We ran r2SCAN meta-GGA on VN (space group Fm-3m, No. 225) (sheared along [1-10] on (110), cell otherwise free to relax) (remark: in r2SCAN the structure is unstable, or nearly so, even before it's strained; run without spin, though a magnetic state lies lower at the highest stress) and found that its true shear stress τ at γ = 21% is 29.7 GPa, its true shear stress τ at γ = 24.5% is 29.0 GPa and its true shear stress τ at γ = 28% is 26.6 GPa.

When MgF2 (space group P4_2/mnm, No. 136) (rutile structure, shear on the (010) plane in the [001] direction, remaining stresses relaxed to zero) is calculated with r2SCAN meta-GGA, the true shear stress τ at γ = 38.5% is 14.1 GPa, the true shear stress τ at γ = 40.2% is 13.9 GPa and the true shear stress τ at γ = 42% is 13.2 GPa.